Compound, Case, Method, Minimum Y-C distance [angstrom], Minimum Y-Cl distance [angstrom]
gaseous YPhCl2⁺, "doublet, rearranged, cation of: dichloro(phenyl)yttrium", ωB97X-D3(BJ), 2.754, 2.392